{"compound": "SiTe2", "space_group": "P42/nmc", "method": "HSE06+D3", "average volume per atom [Å³/atom]": 29.7}